| crystal | symmetry | functional | result |
|---|---|---|---|
| Y2Ni3B6 | Cmmm | DFT (r2SCAN) | states at the Fermi level 0.32 per eV per atom |
| LaZn2Ga | Amm2, No. 38 | DFT (r2SCAN) | states at the Fermi level per eV per atom of its element (La 5d) 0.66; states at the Fermi level per eV per atom of its element (La 4f) 0.067; states at the Fermi level per eV per atom of its element (Zn 3d) 0.009; states at the Fermi level per eV per atom of its element (Ga 4s) 0.027; states at the Fermi level per eV per atom of its element (Ga 4p) 0.29 |
| Pd2InGa5 | Immm | DFT (r2SCAN) | electrons per atom (filled shells, Ga 4s) 1.1; band centre from the Fermi level (filled shells, Ga 4s) -6.35 eV; electrons per atom (filled shells, Ga 4p) 2.0; band centre from the Fermi level (filled shells, Ga 4p) -4.15 eV |
| LaScCu2As4 | P4mm | DFT (r2SCAN) | states at the Fermi level per eV per atom of its element (La 5d) 0.17; states at the Fermi level per eV per atom of its element (La 4f) 0.062; states at the Fermi level per eV per atom of its element (Sc 3d) 0.22; states at the Fermi level per eV per atom of its element (Cu 3d) 0.12; states at the Fermi level per eV per atom of its element (As 4s) 0.022; states at the Fermi level per eV per atom of its element (As 4p) 0.26 |
| C14H18O8 | P21, No. 4 | r2SCAN+rVV10 | mean Bader charge (C) 0.58 e; mean Bader charge (H) 0.08 e; mean Bader charge (O) -1.19 e |
| LaAu5Si2 | Immm | DFT (r2SCAN) | width of hyperbolic range 0.00 eV; mean interband ε2 from 800 to 2500 nm 29 |
| ZnTi2(PO4)3 | R-3c, No. 167 | r2SCAN+U | mean electron effective mass 19.00 electron masses |
| ErNiGe | Pnma, No. 62 | DFT (r2SCAN) | interband ε2 (0.5 eV) 38; interband ε2 (0.75 eV) 18; interband ε2 (1 eV) 13; interband ε2 (1.25 eV) 17; interband ε2 (1.5 eV) 17; interband ε2 (2 eV) 15 |
| Ba2AgNpS5 | Cmc21, No. 36 | r2SCAN+rVV10 | net magnetic moment 0.0 μB per atom |
| Cs3KW2S8 | P-3m1, No. 164 | r2SCAN+rVV10 | energy above hull 43 meV/atom; cohesive energy 4.35 eV/atom; density 3.79 g/cm³; formation energy with spin-orbit coupling -1.148 eV/atom |
| AlTeS2 | R-3m | DFT (r2SCAN) | field gradient Vzz (S) 5.45 ×10²¹ V/m²; field gradient's asymmetry (S) 0.00; quadrupole coupling size (S) 9.14 MHz; highest NQR line (S) 4.57 MHz |
| PuOF2 | C2/c | r2SCAN+U | volume 16 Å³ per atom |
| Mn3As2 | Cmc21, No. 36 | DFT (r2SCAN) | shear modulus 32.7 GPa; Young's modulus 83.0 GPa; Poisson ratio 0.27; density 6.09 g/cm³; hydrostatic bulk modulus 59.6 GPa; universal anisotropy index 0.12 |
| RaCaSn | Pnma, No. 62 | r2SCAN shifted to the HSE06 gap | calculated onset above band gap 0.09 eV; onset of direct absorption at 10 per μm 1.34 eV; direct absorption at 589 nm 47 per μm; efficiency of an ideal solar cell 0.5 μm thick by direct absorption 19.8 % |
| AgBiSCl2 | Cmcm, No. 63 | r2SCAN shifted to the HSE06 gap with spin–orbit coupling | calculated onset above band gap 0.38 eV; onset of direct absorption at 10 per μm 2.54 eV; direct absorption at 589 nm 2.3 per μm; efficiency of an ideal solar cell 0.5 μm thick by direct absorption 20.8 % |
| NaPdNp2S4 | Cmcm, No. 63 | DFT (r2SCAN) | states at Fermi level with spin-orbit coupling 0.35 per eV per atom |